DFT results

| formula | system | functional | remark | result |
|---|---|---|---|---|
| non-crystalline HfO2 with 6.7 F atoms per square nanometre | etch step *HfF5 + *O + HF(g) + HF(g) → *HfF5-F + *O-H + HF(g) (HF splitting its H-F bond over HfF5 and O, with a second HF as the proton's relay), at a site where one Hf atom starts bonded to F at 1.89, F at 2.06, F at 2.09, F at 2.15, F at 2.16, O at 1.96 Å, 1.19 nm² cell | HSE06-D3(BJ)//r²SCAN+rVV10 | not checked against measurements; an adsorbed atom ends beneath the surface; one patch of a glass that a learned potential made; one site of one small amorphous model; the surface is metastable, as it has a lower form | reaction energy from the separated reactants to the separated products, at the best site found -0.72 eV |
| amorphous SiO2 with 4.1 F per nm² | etch step (*O)SiF3 + HF(g) + HF(g) → *OH + HF(g) + SiF4(g) (HF breaking the last Si-O back bond, with a second HF as the proton's relay; once the site has reacted with 2 HF), at the Si that starts bonded to F at 1.56, F at 1.57, F at 1.57 and O at 1.60 Å, whose 1.60 Å bond breaks, 1.45 nm² cell | HSE06-D3(BJ)//r²SCAN+rVV10 with a ωB97M-V cluster correction | r2SCAN+rVV10 missed its lab check on barriers; one patch of a glass that a learned potential made; one site of one small amorphous model; the surface is metastable, as it has a lower form | activation barrier relative to the adsorbed reactants 1.38 eV; ΔE‡ measured from the separated reactants 0.45 eV; reverse barrier from the adsorbed products 0.96 eV |